Calculated properties

Q: What does MS2 give for a (100)-oriented film of zirconium dioxide (ZrO2) (t ≈ 8 Å, outermost O atoms replaced with Se)?
A: The E_vac − E_VBM is 6.7 eV.

Task: estimate the DFT-PBEsol result for ordered Si0.5Ge0.5 (P6_3mc).
Answer: lattice parameter a 3.922 Å and c 12.86 Å

Q: What does DFT (LDA) give for a (111)-oriented film of nickel disilicide (NiSi2) (thickness: approx. 9 Å)?
A: The D(E) averaged from about 0.2 eV below to about 0.2 eV above EF is 0.330 states/eV per atom.

Q: What does DFT-PBEsol give for the (10-10) surface of MnFeTe2 (P-3m1) (3.5 Å film)?
A: The D(E) averaged from about 0.2 eV below to about 0.2 eV above EF is 1.098 states/eV per atom and the max. atomic spin moment ms is 3.693 Bohr magnetons.

Task: estimate the optB86b-vdW+U result for MnBi2Se2Te2 (P1).
Answer: calculated widest band gap in the vicinity of the Fermi level 0.564 eV and calculated energy separation between the highest filled and lowest empty states 0.564 eV

Task: estimate the SevenNet-l3i5 (machine-learned potential) result for a (100) slab of MoTiSi2 (Pmn2_1) (film 5.9 angstroms in thickness).
Answer: surface energy σ 1.5 J m-2

Task: estimate the DFT-PBE result for tantalum carbide (TaC) (I4/mmm) (ε_biaxial = -2%, strain plane (001)).
Answer: D(E) averaged from about 0.4 eV below to about 0.4 eV above EF 0.306 states/eV per atom

Q: What does PBE+D3 give for a (101) slab of cupric oxide (CuO) (P4_2/mmc) (film 10.2 angstroms in thickness)?
A: The D(E) averaged from about 0.2 eV below to about 0.2 eV above EF is 0.615 states/eV per atom.

Q: What does DFT-PBEsol give for a (10-10) slab of zirconium nitride (ZrN) (P6_3/mmc) (film 8.2 angstroms in thickness)?
A: The mean nearest-neighbour distance is 2.229 Å, the slab thickness between the outermost nuclei is 6.692 Å and the min. internuclear distance is 2.168 Å.

Task: estimate the DFT-HSE06 result for a (0001) slab of 4H-germanium (H-capped slab of thickness 19.7 Å).
Answer: E_vac − E_VBM 4.6 eV

Task: estimate the PBE+D3(BJ) result for a sheet of NaSbSeTe (Pmn21) (1 layer).
Answer: E_f -0.5 eV per atom

Q: What does AM05 give for a neutral nitrogen vacancy (site 3 of 6) in Al2InN3 (P3m1) (48 atoms/cell) (remark: doubtful)?
A: The total spin magnetic moment of the cell is 0.102 Bohr magnetons and the max. atomic spin moment ms is 0.006 Bohr magnetons.